Computed values

amorphous InGaZnO4 of low density (5.24 g/cm³), O atom (bonded to 2 In and 2 Zn; 3.52 Å from the defect) at an O vacancy (charge +2; the missing O was bonded to 1 In, 2 Ga and 1 Zn; nearest metals Ga at 1.9 Å, Ga at 2.0 Å, Zn at 2.1 Å, In at 2.5 Å and Zn at 3.7 Å)
functional: LAK on r2SCAN geometries
remark: such values missed their lab check; a learned potential made the glass; includes a lasting rearrangement of the glass
¹⁷O quadrupolar coupling constant C_Q: -3.90 MHz

an isolated pair of neutral K and Co atoms, lowest electronic state found, relative to the separate atoms
functional: scalar-relativistic CCSD(T)
remark: not checked against measurements
potential energy of interaction with the atoms 1.8 Å apart: 2.117 eV
potential energy of interaction with the atoms 2 Å apart: 0.830 eV
potential energy of interaction with the atoms 2.2 Å apart: 0.083 eV
potential energy of interaction with the atoms 2.4 Å apart: -0.380 eV